Calculated properties

## La-Sc-Pd compound LaScPd2 (P4/mmm, No. 123)
r2SCAN results
average volume per atom: 21 Å³/atom

## Pd9Zn2In (P4/mmm)
r2SCAN results
ΔEf: -0.4 eV atom⁻¹

## Sr3In4 (Immm)
r2SCAN results
NN In–In separation: 2.86 Å
shortest Sr–In bond length: 3.45 Å

## Hg2PBrCl (C2/m)
r2SCAN+rVV10 results
ΔEf: -0.5 eV atom⁻¹

## Ca2Ir2AlSn3 (Cm)
r2SCAN results
number of 5p electrons per tin atom in filled states: 2.9
Sn 5p-band center vs. EF (occupied states): -3.22 eV

## Mg6RhAg5 (Immm)
r2SCAN results
mean Bader basin volume V_Bader of Mg: 6.0 Å³
mean Bader basin volume V_Bader of Rh: 31.7 Å³
mean Bader basin volume V_Bader of Ag: 28.2 Å³

## LiSc2SbO6 (R3, No. 146)
r2SCAN results
number of 3d electrons per scandium atom in filled states: 1.1
mean energy of the filled scandium 3d states measured from the valence band edge: -2.08 eV
number of 5s electrons per antimony atom in filled states: 0.7
mean energy of the filled antimony 5s states measured from the valence band edge: -7.00 eV
number of 5p electrons per antimony atom in filled states: 1.0
mean energy of the filled antimony 5p states measured from the valence band edge: -3.87 eV

## TiRu6Ga5 (Cmmm)
r2SCAN results
electric field gradient Vzz at Ti: -0.02 ×10²¹ V/m²

## sodium tungsten oxide Na5WO6 (C2/m, No. 12)
r2SCAN results
number of 5d electrons per tungsten atom in filled states: 3.0
W 5d-band center vs. EF (occupied states): -3.83 eV
number of 2p electrons per oxygen atom in filled states: 5.0
O 2p-band center vs. EF (occupied states): -1.77 eV

## AcTiO3Cl (C2/m, No. 12)
r2SCAN results
effective mass of holes in the b direction: 2.6 m_0
hole effective mass at 4 degrees from the crystallographic a direction: 7.7 m_0
valence-band hole effective mass at an angle of 4° to the reciprocal axis c*: 25 m_0

## Mg-Ag-Zn-Ga compound Mg4Ag2ZnGa2 (P-1, No. 2)
r2SCAN results
mean Bader basin volume V_Bader of Mg: 6.9 Å³
mean Bader basin volume V_Bader of Ag: 27.2 Å³
mean Bader basin volume V_Bader of Zn: 22.7 Å³
mean Bader basin volume V_Bader of Ga: 30.8 Å³

## CdThBr6 (R-3)
r2SCAN+rVV10 shifted to the HSE06 gap results
lowest photon energy with direct absorption coefficient α_dir ≥ 1 μm⁻¹: 4.21 eV
computed absorption onset energy minus bandgap: 0.11 eV
lowest photon energy with direct absorption coefficient α_dir ≥ 10 μm⁻¹: 4.48 eV
direct absorption coefficient at 589 nm: 0.00 per μm
theoretical maximum power conversion efficiency of a 0.5 μm thick solar cell from direct absorption: 0.0 %

## Ca2AgGa (Fm-3m)
r2SCAN results
Re εr at 633 nm wavelength: -2.3
imaginary dielectric function ε2(633 nm): 5.7

## tristrontium diarsenide (Sr3As2) (I-42d, No. 122)
r2SCAN+rVV10 results
in-plane (ab) electron effective mass: 0.26 m_0
electron effective mass along c: 0.19 m_0

## sodium platinum bromide NaPtBr5 (C2/c, No. 15)
r2SCAN+rVV10 results
mean Bader basin volume V_Bader of Na: 10.7 Å³
mean Bader basin volume V_Bader of Pt: 16.4 Å³
mean Bader basin volume V_Bader of Br: 33.3 Å³

## LiAcNI (R3m)
r2SCAN+rVV10 shifted to the HSE06 gap results
refractive index for 589 nm light polarised normal to the c axis: 2.50
index of refraction along c at a wavelength of 589 nm: 2.24